DFT results

With HSE06+D3, we obtain for W2MoSe6 (P-6m2) (at 1.5 GPa) a calculated energy band gap of 1.4 eV.
Calculations on SrRhO3 (P63/mmc) with MS-B86bl yield an optical reflectivity at a wavelength of 589 nm of 15.90 %, a refractive index n (λ = 589 nm) of 2.321, a k at 589 nm of 0.101 and a refractive index n (λ = 193 nm) of 1.496.